Simulation summary

With PBE, we obtain for ScBi2FeO6 (C2/m) a magnetization M of 0.29 μB/atom.
With GW (G₀W₀@PBE), we obtain for LiNbO2 (P63/mmc) (+1% biaxial strain in the (0001) plane, other dimensions held) a computed E_gap of 2.34 eV.